Simulation summary

r²SCAN ΔSCF on r²SCAN+rVV10 geometries predicts that a surface Hf atom (bonded to 4 F and 4 O; 2.2 Å below the adsorbate-free surface's top heavy atom; one of 2 alike) beside intact adsorbed TiCl4 on monoclinic HfO2 (-111) surface after fluorination (18.3 × 10¹⁴ F atoms/cm²) (coverage 0.76 per nm²) (remark: its lab check passed, but had no case like this; the surface is metastable, as it has a lower form; partly dissociated, with a bond stretched by over 18%; a bond of the surface opens; less sure for a transition metal in a compound) has a core-level Hf 4f7/2 binding-energy shift (relative to the substrate's own line) of 0.97 eV, an initial-state part of the Hf 4f7/2 shift (relative to the substrate's own line) of 0.63 eV and a final-state (screening) part of the Hf 4f7/2 shift (relative to the substrate's own line) of 0.34 eV.

DFT-HSE06 predicts that a near-interface Si_C defect in SiO2/4H-SiC(1-100) (1.0 Å into the 4H-SiC from interface 2, at a site bonded to 4 Si) (remark: one site in one model; this method missed its lab check) has a vertical level above valence band of 4H-SiC (charge +1 to 0) of 0.93 eV, a relaxation energy after the vertical transition (charge +1 to 0) of 0.49 eV, a vertical level above valence band of 4H-SiC (charge 0 to +1) of 0.03 eV, a relaxation energy after the vertical transition (charge 0 to +1) of 0.40 eV and a mass-weighted displacement ΔQ between the charge states (+1/0) of 1.0 amu^½ Å.

DFT-r2SCAN gives an In atom (bonded to 6 O; 3.92 Å from the defect) at an O vacancy holding two H (charge 0; as two H on metals; the missing O was bonded to 3 In; nearest metals In at 1.8 Å, In at 2.2 Å, In at 2.3 Å, In at 3.1 Å and In at 3.3 Å) in a-InZnO (In:Zn = 5:1) (remark: such values missed their lab check, which had only other elements; a learned potential made the glass; includes a lasting rearrangement of the glass) a quadrupole coupling C_Q of ¹¹⁵In of 82 MHz and a field-gradient asymmetry η of 0.25.

DFT-r2SCAN predicts that C at the Al position adjacent to Si at the Al position in alpha-Al2O3 (in its lowest form at each charge) (remark: not checked against measurements) has a relaxation volume (charge 0) of -3.0 Å³, a slope of the formation energy with tensile biaxial strain in the (001) plane (charge 0) of 161 meV/% and a slope of the formation energy with tensile strain under uniaxial stress along [100] (charge 0) of 57 meV/%.

DFT-r2SCAN predicts that Ru2Al3 in I4/mmm (Os2Al3-type structure, in tension along [110], other stresses relaxed) (remark: past the first instability in r2SCAN) has a strain energy (at 10% tensile strain) of 111.3 meV/atom, a strain energy (at 12.5% tensile strain) of 164.1 meV/atom, a strain energy (at 15% tensile strain) of 222.6 meV/atom, a strain energy (at 17.5% tensile strain) of 285.3 meV/atom, a strain energy (at 20% tensile strain) of 350.8 meV/atom and a strain energy (at 22.5% tensile strain) of 418.0 meV/atom.

B3LYP-D4/C-PCM gives the first transition state in the aqueous cleavage of the Si-Si bond of SiHF2-SiH3 (a cluster model of silicon) by acid hydrolysis with H3O⁺ (3 further explicit waters, etchant at 1 mol/L, associative path; at this point: Si-O forms and H transfer) a Si-Si distance (bond to the leaving group) of 2.353 Å, a magnitude of the imaginary frequency of 89 cm-1, a Si-O distance (forming bond) of 1.987 Å and an angle between the forming bond and the bond to the leaving group of 96 degrees.

LAK on r²SCAN geometries gives BP (F-43m) at 3.12% Ge occupancy of the B site (1.3×10²¹ Ge atoms per cm³) (periodic array of neutral dopants, at the undoped r2SCAN lattice, no spin-orbit coupling) (remark: the same calculation in HSE06 missed its lab check) a Fermi level above the valence band edge of 1.939 eV, an optical effective mass of the electrons of 0.414 m_e and a unscreened plasma energy of 2.11 eV.

ωB97M(2) with measured sublimation enthalpies predicts that the reaction Co(acac)2(g) + 16/3 O3(g) → Co(s) + 10 CO2(g) + 7 H2(g) (acac: acetylacetonate) (remark: the same calculation in ωB97M-V missed its lab check) has a reaction enthalpy at 298 K of -42.09 eV.

r²SCAN on HSE06 geometries predicts that F at the O position adjacent to N at the O position in anatase TiO2 (charge +1, spin 1/2, about Cs symmetry, nucleus: O with 3 Ti at 1.91 to 2.00 Å, 2.79 Å from the atom with the most spin, mean of 2 alike) (remark: this charge is never the stable one) has a quadrupole coupling eQVzz/h of ¹⁷O of -0.74 MHz and a net spin on the atom (in its Voronoi cell) of 0.035 electrons.

ωB97M-V//ωB97X-D3(BJ) gives the gas-phase ligand exchange Al(CH3)2Cl + GeH4 → AlH(CH3)Cl + GeH3CH3 (remark: not checked against measurements) a reaction enthalpy at 298 K of 21.6 kJ/mol, a Gibbs energy of reaction at 100 °C and 1 bar of 17.5 kJ/mol, a Gibbs energy of reaction at 200 °C and 1 bar of 15.9 kJ/mol, a Gibbs energy of reaction at 300 °C and 1 bar of 14.3 kJ/mol and a Gibbs energy of reaction at 400 °C and 1 bar of 12.7 kJ/mol.

DFT-r2SCAN gives an O atom (bonded to 2 In and 2 Zn; to 1 In and 2 Zn without the defect; 3.68 Å from the defect) at an O vacancy (charge +2; the missing O was bonded to 4 Zn; nearest metals Zn at 1.5 Å, Zn at 1.9 Å, Zn at 2.8 Å, Zn at 2.9 Å and Zn at 3.0 Å) in amorphous In-Zn oxide (In:Zn = 1:3) (remark: not checked against measurements; a learned potential made the glass; includes a lasting rearrangement of the glass; without the cell's charged background, about 0.2 eV higher per unit of positive charge; with the core hole its sign may differ) an initial-state O 1s binding-energy shift (relative to its element's mean in the defect-free film) of -0.17 eV and an initial-state O 1s binding-energy shift (relative to the same atom without the defect) of 0.17 eV.

DFT-r2SCAN gives Mg at the coincidence interface of Cu(001) with TiN(001) (substituting for Cu 1.3 Å from the interface plane, one solute atom per 0.83 nm², matched at 13:9 surface cells, rotated by 33.7°, TiN strained by 1.5% and 1.5%) (remark: not checked against measurements; an idealized interface, with no sites tried inside the TiN) a segregation energy from a substitutional site in bulk Cu (negative if bound) of -0.49 eV.

DFT-HSE06 predicts that Li at the Ga position adjacent to N at the O position in β-Ga2O3 (charge +1, spin 1, on the Ga site with 4 O at a mean 1.84 Å and the O site with 3 Ga at a mean 1.91 Å, about C1 symmetry) (remark: such values missed their lab check; not corrected for spin contamination) has a zero-field splitting D (spin-spin part only) of 40075 MHz and a size of the zero-field splitting E (spin-spin part only) of 162 MHz.

r²SCAN+rVV10 gives zinc blende AlN with Li on 8.33% of the cation sites and Si on 16.7% of the cation sites (stress-free, one quasi-random Al36Si8Li4N48 cell) a mean Bader charge of Al of 2.49 e, a mean Bader charge of Li of 0.87 e, a mean Bader charge of Si of 3.14 e and a mean Bader charge of N of -2.46 e.

r²SCAN ΔSCF on r²SCAN+rVV10 geometries predicts that an N atom (in C11H24N3Zr; bonded to H, 2 C and Zr) of reacted ZrCp(NMe2)3 (turned into C11H24N3Zr (with H from the slab, on O)) on silicon (100) surface (2×1) whose dimers each carry one hydrogen atom and one OH group, with all the groups on the same side of the row (coverage 0.85 per nm²) (remark: not checked against measurements; the surface is metastable, as it has a lower form; other products may be lower) has a core-level N 1s binding-energy shift (relative to N bonded to 2 C and Zr in gaseous ZrCp(NMe2)3, a mean over 3 such atoms) of 1.91 eV, an initial-state part of the N 1s shift (relative to N bonded to 2 C and Zr in gaseous ZrCp(NMe2)3, a mean over 3 such atoms) of 2.36 eV and a final-state (screening) part of the N 1s shift (relative to N bonded to 2 C and Zr in gaseous ZrCp(NMe2)3, a mean over 3 such atoms) of -0.45 eV.

rev-vdW-DF2 gives the breakup of surface-bound RhH(PF3)4 into adsorbed RhH(PF3)3 and PF3 fragments on the (111) face of rhodium already carrying 5.7 CO per square nanometer (1.57 nm² cell) (remark: this method missed its lab check on clean surfaces' barriers; any barrier to entering the layer is left out) an energy of the transition state relative to the gas-phase reactant of -1.04 eV.